Calculated properties

r²SCAN run on regular Si-Si bond with added 2 H near the interface of SiO2 on relaxed Si0.25Ge0.75(001), 0.7 Å into the Si0.25Ge0.75 from interface 2 (remark: one site in one model; not checked against measurements) finished: binding energy (positive if bound) relative to 2 separate atoms of interstitial H 8.6 Å into the Si0.25Ge0.75 (Fermi level at the VBM of Si0.25Ge0.75) = 2.70 eV, binding energy (positive if bound) relative to 2 separate atoms of interstitial H 8.6 Å into the Si0.25Ge0.75 (Fermi level at mid-gap of Si0.25Ge0.75) = 2.90 eV, binding energy (positive if bound) relative to 2 separate atoms of interstitial H 8.6 Å into the Si0.25Ge0.75 (Fermi level at the CBM of Si0.25Ge0.75) = 2.42 eV